1. Zn2SnO4 (P4122) with Mo on 6.25% of the Sn sites (7.7×10²⁰ cm⁻³), periodic array of neutral dopants, at the undoped r2SCAN lattice, no spin-orbit coupling: LAK on r²SCAN geometries (remark: not checked against measurements) dopant scattering potential for electrons (rms matrix element times cell volume, between states 0.63 Å⁻¹ apart and 1.11 eV from the band edge) 55 eV Å³
2. the third transition state in the aqueous cleavage of the Si-H bond of Si(SiH3)F2-H (a cluster model of silicon) by NH2O⁻, 3 further explicit waters, etchant at 1 mol/L, associative path; at this point: Si-H breaks and H transfer: B3LYP-D4/C-PCM Si-H distance (bond to the leaving group) 1.825 Å, magnitude of the imaginary frequency 916 cm-1
3. rhombohedral perovskite lanthanum aluminate, Zn substituting for Al, most stable configuration of each charge state: HSE06 (remark: rough, as the host's stress is far from linear; the supercell may bias an open shell's anisotropy; it may have changed its form; not checked against measurements) change in formation energy at +2% biaxial strain in the (001) plane (charge +1, Fermi level at the valence band top) -473 meV
4. RuSi (space group Pm-3m), in biaxial tension in (111), equal strains in the plane, free along its normal: r²SCAN (remark: not checked against measurements; approximate; only a few wavevectors were tested) true stress at the first instability (by a soft phonon) 18.6 GPa, engineering biaxial strain at the first instability 5.8 %
5. wurtzite-structure GaN containing 16.7 at.% beryllium and 16.7 at.% germanium relative to total cations, zero stress, one Ga$_{32}$Be$_8$Ge$_8$N$_{48}$ SQS supercell, coherent switching path through the planar layered-hexagonal structure: HSE06 on r²SCAN+rVV10 geometries calculated band gap (at the transition state) 2.23 eV
6. zircon-type hafnium silicate, Co hopping between interstitial positions, path: the lowest for long-range travel along one line, charge 0: DD-r²SCAN (remark: a rival form or path lies close; the supercell may bias an open shell's anisotropy; not checked against measurements) slope of the migration barrier with tensile biaxial strain in the (001) plane -63 meV/%, slope of the migration barrier with tensile strain under uniaxial stress along [100] (minimum over orientations) -54 meV/%, slope of the migration barrier with tensile strain under uniaxial stress along [100] (maximum over orientations) -6 meV/%
7. amorphous In-Ga-Zn oxide (In:Ga:Zn = 1:4:1), In atom (bonded to 6 O; 3.97 Å from the defect) at an O vacancy (charge 0; the missing O was bonded to 3 Ga; nearest metals Ga at 1.2 Å, Ga at 1.7 Å, Ga at 3.0 Å, Zn at 3.1 Å and Ga at 3.5 Å): r²SCAN (remark: such values missed their lab check, which had only other elements; a learned potential made the glass) quadrupole coupling C_Q of ¹¹⁵In -163 MHz, field-gradient asymmetry η 0.40
8. bond-breaking step CH$_3$CH(CH$_3$)OH* → CH$_3$C(CH$_3$)OH* + H* on chlorine-precovered ruthenium (0001), 5.9 Cl nm⁻², supercell area of 1.02 nm²: harmonic transition-state theory on optB88-vdW//rev-vdW-DF2 (remark: the same calculation in rev-vdW-DF2 missed its lab check on clean surfaces' barriers; the barrier may be too high, as the path starts above the reactants' lowest state; the barrier may be too low, as DFT didn't follow the whole path; may be too fast, as any rise to the separated fragments isn't counted) log10 of the forward rate constant in s⁻¹ (200 °C) -0.3, log10 of the forward rate constant in s⁻¹ (300 °C) 2.2, log10 of the forward rate constant in s⁻¹ (400 °C) 3.9, log10 of the reaction probability per collision from the gas (300 °C, if the layer doesn't block it) -5.2
9. germanium, complex of Si at a substitutional site and C at a substitutional site, at the measured lattice, charge 0, C3v symmetry, local vibrational mode: the 2nd highest of 4, 2-fold degenerate: r²SCAN share of the mode's kinetic energy (on the defect's C) 0.90, share of the mode's kinetic energy (on the defect's Si) 0.06
10. formation of Nb(N(CH$_3$)$_2$)Br$_4$ and Al(N(CH$_3$)$_2$)2Br from NbBr$_5$ and Al(N(CH$_3$)$_2$)3 via gas-phase ligand exchange: r²SCAN-D4//ωB97X-D3(BJ) (remark: not checked against measurements) reaction enthalpy at 298 K -83.4 kJ/mol
11. GaN(0001) surface with 3/4 of the topmost Ga atoms terminated by OH and the remaining 1/4 by H$_2$O, surface O atom (bonded to 2 H and Ga; donating 2 H bonds to O; level with the adsorbate-free surface's top heavy atom) beside reacted hexafluoroacetylacetone (enol) (split into C5HF6O2 (with no bond to the surface) and H (on O)), surface coverage 0.95 nm⁻²: r²SCAN on r²SCAN+rVV10 geometries (remark: the slab has an unscreened polarization field; the surface is metastable, as it has a lower form; other products may be lower) Bader charge of O (ground state) -1.36 e, Bader charge of O (with the core hole, counting its charge) -0.83 e
12. TaC/Al$_{0.75}$Y$_{0.25}$N/TaC stack in short circuit ((0001)-oriented wurtzite film, Ta-terminated (111) electrodes), 8 cation layers thick, ordered alloy with minority cations in zigzag chains, rock-salt TaC strained to match the film, abrupt interfaces, single domain: r²SCAN+rVV10 (remark: not checked against measurements; the electrode is strained by up to 6.2%) out-of-plane electric field in the film (negative if it opposes the polarization) 1.6 MV/cm
13. non-crystalline In-Ga oxide of metal composition In:Ga = 1:5, Ga atom (bonded to 5 O; 3.81 Å from the defect) at an O vacancy holding one H (charge -1; as H on metal; the missing O was bonded to 3 Ga; nearest metals Ga at 1.4 Å, Ga at 1.9 Å, Ga at 2.0 Å, Ga at 3.2 Å and Ga at 3.5 Å): HSE06 on r²SCAN geometries (remark: such values missed their lab check; a learned potential made the glass; metals trap two of the electrons, and in HSE06 such forms are almost never as stable as charge +1) quadrupole coupling C_Q of ⁷¹Ga 18.9 MHz
14. product complex of the gas-phase silylation Sc(Me-amd)Cp2 + SiH4 → Sc(SiH3)Cp2 + HMe-amd, singlet; HMe-amd: N,N'-dimethylacetamidine, Me-amd: N,N'-dimethylacetamidinate: ωB97M-V//ωB97X-D3(BJ) (remark: not checked against measurements) enthalpy at 298 K relative to the separated reactants 58.1 kJ/mol
15. amorphous 5:1:6 indium-gallium-zinc oxide, O atom (bonded to 3 In and 1 Zn; 3.53 Å from the defect) at an O vacancy (charge +2; the missing O was bonded to 2 In and 2 Zn; nearest metals In at 2.2 Å, Zn at 2.5 Å, Zn at 2.5 Å, Zn at 2.9 Å and Zn at 3.2 Å): r²SCAN (remark: not checked against measurements; a learned potential made the glass; includes a lasting rearrangement of the glass; without the cell's charged background, about 0.2 eV higher per unit of positive charge; with the core hole its sign may differ) initial-state O 1s binding-energy shift (relative to its element's mean in the defect-free film) -0.12 eV, initial-state O 1s binding-energy shift (relative to the same atom without the defect) -0.09 eV
16. non-crystalline In-Ga oxide of metal composition In:Ga = 1:2, O atom (bonded to 3 Ga at 1.84 to 1.89 Å), melt-quench model no. 3, without defects: LAK on r²SCAN geometries (remark: such values missed their lab check; a learned potential made the glass) quadrupole coupling C_Q of ¹⁷O 6.05 MHz
17. clean surface of amorphous HfO$_2$, ligand transfer O* + CF4 → O-CF3* + F*, which hands F to a top Hf atom (originally bonded to 5 O), 1.19 nm² supercell: r²SCAN+rVV10 (remark: one patch of a glass that a learned potential made) zero-point correction to the activation barrier (from the adsorbed state) -0.03 eV, zero-point correction to the transition-state energy (relative to the separated reactants) -0.01 eV, zero-point correction to the adsorption energy before reaction 0.02 eV, zero-point correction to the reaction energy (from the separated reactants to the product) 0.03 eV
18. atomic C adsorbed on Ni-terminated δ-Ni2Si(100) (axes b < a < c) precovered with 13.4 Si per nm², 1.05 nm² cell: rev-vdW-DF2 shortest bond from adsorbate C to surface Si 1.79 Å
19. non-crystalline Ga-Zn oxide of metal composition Ga:Zn = 1:2, O atom (bonded to 2 Ga and 1 Zn; 3.25 Å from the defect) at an O vacancy with one H 3.9 Å away (charge -1; as H on metal; the missing O was bonded to 4 Zn; the metals nearest to the vacant site are Zn at 1.6 Å, Zn at 1.8 Å, Zn at 1.9 Å, Zn at 2.1 Å and Zn at 2.9 Å): r²SCAN (remark: not checked against measurements; a learned potential made the glass; it may ionize in a larger cell; metals trap two of the electrons, and in HSE06 such forms are almost never as stable as charge +1; without the cell's charged background, about 0.2 eV higher per unit of positive charge; with the core hole its sign may differ) initial-state O 1s binding-energy shift (relative to its element's mean in the defect-free film) -0.14 eV, initial-state O 1s binding-energy shift (relative to the same atom without the defect) 0.21 eV
20. InGaZnO4 (space group P2/m), interstitial O next to interstitial O, with its cations ordered, net spin 1 μB at charge +1 and 0 μB at charge 0: HISS (remark: one charge is never the lowest (negative U); the pair isn't bound at some charges; this method missed its lab check) transition level above valence band (+1/0) 1.16 eV, transition level below conduction band (+1/0) 2.89 eV
21. gas-phase oxidative addition Rh(C$_2$H$_4$)$_2$(acac) + HI -> RhH(C$_2$H$_4$)$_2$(acac)I (acac = acetylacetonate), acac: acetylacetonate: ωB97X-D3(BJ) (remark: a species has a lower, rearranged form) I-H distance (broken bond, in the product) 2.81 Å, I-H Mayer bond order (broken bond, in the product) 0.02, Rh-I distance (new bond in the product) 2.60 Å, Rh-I Mayer bond order (new bond in the product) 0.98, Rh-H distance (new bond in the product) 1.50 Å, Rh-H Mayer bond order (new bond in the product) 0.86
22. diamond cubic Si (space group Fd-3m), Au on Si's site next to Se on Si's site, charge 0, spin 1/2, about Cs symmetry, nucleus: Si with 4 Si at 2.35 to 2.36 Å, 5.82 Å from the atom with the most spin, mean of 2 alike: PBEsol on HSE06 geometries (remark: not a gapped ground state in this method; sensitive to the k-mesh; the isotropic part lacks core polarization) isotropic ²⁹Si hyperfine coupling a -7.92 MHz, axial ²⁹Si hyperfine coupling b (A∥ = a + 2b) -1.83 MHz
23. MgZnO$_2$ (Pmc2₁) with Nb replacing 3.12% of the Mg atoms, a dopant density of 6.6×10²⁰ cm⁻³, non-SOC calculation, ordered alloy host at its undoped r2SCAN lattice constants, periodic neutral impurity array: r²SCAN (remark: the same calculation in HSE06 missed its lab check) rise of the absorption edge (undoped host with as many electrons in rigid bands) 0.760 eV, optical effective mass (undoped host with as many electrons in rigid bands) 0.439 m_e, unscreened plasma energy (undoped host with as many electrons in rigid bands) 1.44 eV
24. N vacancy near the interface of Si$_3$N$_4$ on the polar faces of GaN, 1.4 Å inside GaN from interface 1, Si$_3$N$_4$/GaN on the (0001) Ga face: HSE06 (remark: one site in one model; this method missed its lab check) transition level above valence band of GaN (+3/+1) 0.44 eV, transition level above valence band of GaN (+1/0) 3.02 eV
25. monoclinic zirconia, Rh substituting for Zr, charge +1, spin 1, about C1 symmetry, nucleus: O with 1 Rh at 1.82 Å and 2 Zr at 2.37 to 2.43 Å, 1.82 Å from the atom with the most spin: r²SCAN on HSE06 geometries (remark: in a test radical the isotropic part was over 25% off the all-electron value) isotropic ¹⁷O hyperfine coupling a -28.8 MHz, axial ¹⁷O hyperfine coupling b (A∥ = a + 2b) -17.4 MHz
26. perovskite SrTiO$_3$/LaAlO$_3$ (111) superlattice, 2/2 superlattice, fully relaxed, space group R3, pseudocubic axes with a ≤ b ≤ c: r²SCAN+rVV10 (remark: this method missed its lab check; functionals give different space groups; the cell is polar, so this may be a frozen ferroelectric's response; omits the quantum motion that keeps real SrTiO3 non-polar) soft-mode frequency along b 43 cm-1, soft-mode frequency along c 43 cm-1, soft-mode share of the ionic permittivity along b 0.11, soft-mode share of the ionic permittivity along c 0.11
27. tetragonal P42/nmc Hf$_{0.5}$Zr$_{0.5}$O$_2$ with Pr substituting 6.25% of the cation sites and charge-compensating vacancies on 1.56% of the O sites, σ = 0, single SQS configuration, Hf$_{15}$Zr$_{15}$Pr$_2$O$_{63}$: r²SCAN+rVV10 (remark: this method missed its lab check; the tetragonal cell is distorted, and is tetragonal only on average) energy relative to the polar Pca21 phase 18.9 meV per formula unit
28. Si$_2$H$_6$* + I* → SiH$_3$SiH$_2$* + HI* on Si-terminated NbSi$_2$(10$\bar{1}$2) with an I precoverage of 5.2 per nm², supercell area of 1.53 nm²: rev-vdW-DF2 (remark: not checked against measurements; the surface itself rearranges; an adsorbed state may be short-lived; the layer rearranges into a higher form than its reference, and a lower one may exist) reaction energy (each species adsorbed separately) 0.46 eV
29. molybdenum (space group Im$\bar{3}$m), Cu-S complex formed by replacing two Mo atoms with one Cu and one S, supercell of 108 sites, pair 2.36 Å apart on sites 2.73 Å apart, no host atom adjacent to both: r²SCAN shortest S-Mo distance 2.55 Å, displacement of S off the lattice site 0.49 Å
30. amorphous In-Ga oxide (In:Ga = 3:1), In atom (bonded to 5 O and 1 H; to 6 O without the defect; 1.93 Å from the defect) at an O vacancy holding two H (charge 0; as two H on metals; the missing O was bonded to 4 In; nearest metals In at 2.2 Å, In at 2.2 Å, In at 2.2 Å, In at 2.4 Å and In at 3.7 Å): r²SCAN (remark: not checked against measurements; a learned potential made the glass; with the core hole its sign may differ) initial-state In 1s binding-energy shift (relative to its element's mean in the defect-free film) 0.31 eV, initial-state In 1s binding-energy shift (relative to the same atom without the defect) 0.37 eV
31. gas-phase abstraction Ti(CH3CH(CH3)O)4 + H → Ti(CH3CH(CH3)O)3(CH3C(CH3)O) + H2: transition-state theory with Eckart tunneling on r²SCAN-D4//ωB97X-D3(BJ) (remark: not checked against measurements) log10 of the rate constant in cm³ molecule⁻¹ s⁻¹ (100 °C, high-pressure limit) -8.8, log10 of the rate constant in cm³ molecule⁻¹ s⁻¹ (200 °C, high-pressure limit) -8.9, log10 of the rate constant in cm³ molecule⁻¹ s⁻¹ (300 °C, high-pressure limit) -9.1, log10 of the rate constant in cm³ molecule⁻¹ s⁻¹ (400 °C, high-pressure limit) -9.2
32. ordered Hf$_{0.5}$Zr$_{0.5}$O$_2$ (space group Pc), S substituting for O, polar orthorhombic phase, Hf and Zr in alternate (001) planes, charge +3, spin 1/2, on the O site with 2 Hf and 1 Zr at a mean 2.11 Å, about C1 symmetry, nucleus: Zr with 7 O at 1.97 to 2.37 Å, 4.38 Å from the atom with the most spin: HSE06 (remark: this charge is never the stable one) quadrupole coupling eQVzz/h of ⁹¹Zr 21.5 MHz, field-gradient asymmetry η 0.05, net spin on the atom (in its Voronoi cell) 0.010 electrons, net s spin on the atom (in its PAW sphere) 0.001 electrons, net p spin on the atom (in its PAW sphere) 0.003 electrons, net d spin on the atom (in its PAW sphere) 0.003 electrons